First-principles data

Ge-doped polar orthorhombic Hf₀.₅Zr₀.₅O₂ (Pca2₁) with Ge on 6.25% of cation sites, (111) film at 0% biaxial strain, one quasi-random Hf15Zr15Ge2O64 cell; r2SCAN+rVV10; crystal density 8.105 g/cc; ω_eff of the polar phonons 297 cm-1
solid Nb(C2H6Se)Cl5 (C2H6Se has SMILES C[Se]C), molecular crystal, space group Cmc21, 2 formula units per primitive cell; rev-vdW-DF2; calculated density 2.442 g/cc; minimum cell length 8.063 Å; second-smallest lattice parameter, median(a, b, c) 10.783 Å; maximum lattice parameter, max(a, b, c) 11.862 Å; Γ-point frequency of the lowest optical branch 10 cm-1
polar orthorhombic (Pca21) HfO₂ with Nd on 6.25% of the cation sites and compensating vacancies on 1.56% of the O sites, (001) film at +2% biaxial strain, one quasi-random Hf30Nd2O63 cell; r2SCAN+rVV10; crystal density 9.964 g/cc; ω_eff of the polar phonons 277 cm-1
AlRe₂ in I4/mmm, randomly located rhenium vacancy defects (V_Re), 6.2 per 100 lattice sites, or 9% of the Re sites; PBEsol; crystal density 14.6 g/cc; volumetric strain with respect to the ideal crystal with an equal number of sites (error bar of at least 0.5 percentage points) -1.8 %